Calculated properties

Ag at the Σ3 (110) twist grain boundary in bcc Mo, substituting for Mo 1.2 Å from the boundary plane, one solute atom per 0.84 nm² by r2SCAN (remark: this method missed its lab check) => solute segregation energy, referenced to a substitutional site in bulk Mo (negative values favour segregation) -0.33 eV